[HSE06 hybrid DFT] AlP (P4₂/mnm), with the lattice vectors of AlAs: calculated electronic band gap = 2.40 eV [measured: unstrained AlP (phase not stated): band gap = 2.45 eV (approximate)]
[r2SCAN meta-GGA] NbO₆Rb₂Ta (Amm2): calculated electronic band gap = 2.53 eV
[DFT (PBEsol)] Ga6PAs2Sb3 (P3m1), on the lattice of In6PAs2Sb3: calculated electronic band gap = 0.00 eV
[v2-sregTM] Mg₂O₄Ti (P-3m1): calculated electronic band gap = 4.56 eV
[DD-r²SCANH] HfZrSnS6 (Cm): calculated electronic band gap = 1.77 eV
[HSE06 hybrid DFT] AuCa₂NPt (P4/mmm): calculated electronic band gap = 0.00 eV
[r2SCAN meta-GGA] Ir₆WZr (P-6m2), with the lattice vectors of TaWIr₆: calculated electronic band gap = 0.00 eV
[WC] HfLa₂O₆Sr (R3): calculated electronic band gap = 4.07 eV
[PBEsol+DMFT] B₄Cr (Immm), (001)-plane biaxial strain: +1.6%, cell clamped out of plane: calculated electronic band gap = 0.00 eV
[HSE06 hybrid DFT] Br₄HgPbTl₂ (C2/m): calculated electronic band gap = 2.71 eV
[OFR2] CGaHfTa (P-3m1), (11-20)-plane biaxial strain: +1%, cell clamped out of plane: calculated electronic band gap = 0.00 eV
[r2SCAN meta-GGA] CaF₅Ti (C2/c): calculated electronic band gap = 0.99 eV
[HSE06 hybrid DFT] BaO₈Sr₃ (Immm): calculated electronic band gap = 4.45 eV
[SCAN0] InAl3P3As (R3m): calculated electronic band gap = 2.78 eV
[sX-LDA] BN₄PSi (R3), under biaxial strain of +1.5% in the (10-10) plane: calculated electronic band gap = 5.19 eV
[HSE12] Al₂MgSe₄ (I-42m): calculated electronic band gap = 3.48 eV